Simulation summary

Crystal  Symmetry  System  Theory  Energy relative to the unstrained structure [meV atom⁻¹]  Average of the two in-plane principal stresses (tension taken as positive) [GPa]
SiTe2 (silicon ditelluride)  Ibam, orthorhombic  ε_biax = -0.75% in the (001) plane  r2SCAN+D3(BJ)  0.324  -0.200
Ag2ZnSnS4  I-42m  -0.5% biaxial strain in the (110) plane  DFT (LDA)  0.423  -0.546